Computed values

monoclinic Ge5 N8 Si1 (Cc, No. 9), biaxially strained by -2.4% in the (001) plane by DFT (PBEsol) -> longest distance from Si to its first shell of neighbours 1.743 Å, strain normal to the (001) plane 1.644 %
orthorhombic titanium tantalum silicide TiTaSi₄ (Amm2, No. 38), biaxially strained by +0.75% in the (001) plane by DFT (PBEsol) -> longest distance from Si to its first shell of neighbours 2.769 Å, strain normal to the (001) plane -0.731 %
kyanite (Al₂SiO₅), under an applied pressure of 1.5 GPa by r2SCAN meta-GGA -> longest distance from Si to its first shell of neighbours 1.646 Å, change in volume -0.763 %
monoclinic Ge1 O8 Si2 Sn1 (C2, No. 5), under uniaxial strain of +0.8% in the [100] direction by r2SCAN meta-GGA -> longest distance from Si to its first shell of neighbours 1.627 Å
monoclinic titanium platinum silicide Ti₃PtSi₄ (Pm, No. 6), biaxially strained by -1.6% in the (001) plane by DFT (PBEsol) -> longest distance from Si to its first shell of neighbours 2.842 Å, strain normal to the (001) plane 2.392 %
orthorhombic Ge1 Si3 (Pmm2, No. 25), under an applied pressure of 1 GPa by DFT (PBEsol) -> longest distance from Si to its first shell of neighbours 2.390 Å, change in volume -1.103 %
FeB-type TiSi (Pnma), -1% uniaxial strain along [010] by DFT (PBEsol) -> longest distance from Si to its first shell of neighbours 2.751 Å, mean transverse strain 0.302 %
TiVSi4 (Amm2), +2.4% biaxial strain in the (010) plane by DFT (PBEsol) -> longest distance from Si to its first shell of neighbours 3.211 Å, strain normal to the (010) plane -1.753 %